Zr5AgSn3 (P63/mcm, no. 193) by r²SCAN => electric field gradient Vzz at Ag -2.41 ×10²¹ V/m², Ag-site field-gradient asymmetry parameter 0.00, electric field gradient Vzz at Sn 5.51 ×10²¹ V/m², Sn-site field-gradient asymmetry parameter 0.78
PdPtSb (P4/nmm, no. 129) by r²SCAN => plasma frequency ωp 4.91 eV, RMS Fermi velocity 4.97 ×10⁵ m/s, λ × ρ0 10.9 ×10⁻¹⁶ Ω m², min. plasma freq. 4.90 eV, maximum plasma energy ħω_p 4.93 eV, product of bulk resistivity and mean free path (ρ0λ) along the optimal axis 10.0 ×10⁻¹⁶ Ω m²
Sr2CoO4 (Cmce) by r2SCAN+U shifted to the HSE06 gap => zero-frequency electronic refractive index 2.59, ε∞ 6.70, index of refraction n for 589 nm light 4.14, long-wavelength birefringence 0.246, birefringence value (Δn) at λ = 589 nm 1.923, photon energy at which the direct absorption coefficient reaches 1 μm⁻¹ 1.96 eV
YAu4Ge2 (Cmmm, no. 65) by r²SCAN => perceptual lightness L* 79, a* 2, CIE 1976 b* coordinate 1, chroma C* 3
Sr5Hf3F22 (P21212) by HSE => theoretical energy band gap 8.71 eV
LaY2Mg2 (Cmcm, no. 63) by r²SCAN => number of interstitial electrons per formula unit 0.08
MgPdZn2 (Pmmn) by r²SCAN => plasma frequency ωp 6.92 eV, RMS Fermi velocity 9.51 ×10⁵ m/s, λ × ρ0 10.4 ×10⁻¹⁶ Ω m², min. plasma freq. 5.88 eV, maximum plasma energy ħω_p 8.13 eV, product of bulk resistivity and mean free path (ρ0λ) along the optimal axis 8.13 ×10⁻¹⁶ Ω m²
VPd6Sb (P4/mmm, no. 123) by r²SCAN => electric field gradient Vzz at V -1.91 ×10²¹ V/m², V-site field-gradient asymmetry parameter 0.00, absolute value of the nuclear quadrupole coupling constant of vanadium 2.41 MHz, highest pure quadrupole resonance frequency of vanadium 0.516 MHz, electric field gradient Vzz at Sb 1.27 ×10²¹ V/m², Sb-site field-gradient asymmetry parameter 0.00
PbCu2(SeO3)2Br2 (Cmcm, no. 63) by r²SCAN => V/N 17.9 Å3/atom
La3ScP5 (P63/mcm, no. 193) by r²SCAN => ρλ product along the least favorable axis 50.6 ×10⁻¹⁶ Ω m²
ordered Cd0.5Zn0.5Te (Cm, no. 8) by r2SCAN+rVV10 => elastic modulus c11 80.2 GPa, elastic modulus c12 27.2 GPa, elastic modulus c13 34.0 GPa, elastic modulus c22 74.7 GPa, elastic modulus c23 36.9 GPa, elastic modulus c33 72.5 GPa
Ra3HfSn2O9 (P-3m1, no. 164) by r²SCAN => E_hull 0.0 meV atom⁻¹, cohesive energy of the solid 5.64 eV atom⁻¹, crystallographic density Dx 9.30 g/cm³, DFT+SOC formation energy -2.775 eV atom⁻¹
Na3Y3MoO8 (C2/m, no. 12) by HSE => theoretical Eg^dir 1.87 eV
SnNb3O6 (P63/mcm, no. 193) by r²SCAN => electronic density of states at the Fermi level N(EF) 0.24 per eV per atom
chalconatronite (Na2Cu(CO3)2·3H2O) by r2SCAN+rVV10 shifted to the HSE06 gap => zero-frequency electronic refractive index 1.53, ε∞ 2.33, index of refraction n for 589 nm light 1.54, long-wavelength birefringence 0.080, birefringence value (Δn) at λ = 589 nm 0.087, Abbe number (νd) 44; vs expt.: refractive index = 1.53 (chalconatronite, at 589 nm)
Ti3IrSe6 (R-3) by r²SCAN => imaginary part of the interband dielectric function at 0.5 eV 59, imaginary part of the interband dielectric function at 0.75 eV 36, imaginary part of the interband dielectric function at 1 eV 21, imaginary part of the interband dielectric function at 1.25 eV 12, imaginary part of the interband dielectric function at 1.5 eV 13, imaginary part of the interband dielectric function at 2 eV 9.8
CuSbSe (Pmn21, no. 31) by HSE => theoretical energy band gap 0.00 eV
YTiSbO6 (P312, no. 149) by r²SCAN => elastic modulus c11 305 GPa, elastic modulus c12 142 GPa, elastic modulus c13 107 GPa, elastic modulus c33 191 GPa, elastic modulus c44 81.5 GPa, elastic modulus c15 24.1 GPa
LaY2Ir7Cu2 (R-3m, no. 166) by r²SCAN => heat of formation -0.66 eV atom⁻¹
CaCoPt2Si2 (Cmmm, no. 65) by r²SCAN => plasma frequency ωp 5.90 eV, RMS Fermi velocity 7.96 ×10⁵ m/s, λ × ρ0 12.5 ×10⁻¹⁶ Ω m², min. plasma freq. 3.60 eV, maximum plasma energy ħω_p 8.81 eV, product of bulk resistivity and mean free path (ρ0λ) along the optimal axis 6.21 ×10⁻¹⁶ Ω m²
ScP2O7 (P21, no. 4) by r²SCAN => valence band edge splitting ΔEv between spin channels 0.44 eV, opposite-spin conduction band edge above the CBM 5.49 eV
ScMnCu4In2 (P4/mmm, no. 123) by r²SCAN => 3d-projected electron count per Sc site in the occupied bands 2.0, mean energy of the filled scandium 3d states measured from the Fermi level -2.14 eV, 3d-projected electron count per Mn site in the occupied bands 5.6, mean energy of the filled manganese 3d states measured from the Fermi level -3.28 eV, 3d-projected electron count per Cu site in the occupied bands 9.7, mean energy of the filled copper 3d states measured from the Fermi level -3.36 eV
Ag3Zn7Ga (P3m1, no. 156) by r²SCAN => unscreened Drude plasma energy 6.82 eV, unscreened plasma energy (minimum over polarisation directions) 6.42 eV, lowest plasmon frequency 10.76 eV, Q_LSP (−ε′/ε″) at 633 nm 1.1, solar-weighted absorptance of an optically thick sample 19 %, T_lum (film thickness 10 nm) 15 %
Hf10MnSb5 (I422, no. 97) by r²SCAN => V/N 21.0 Å3/atom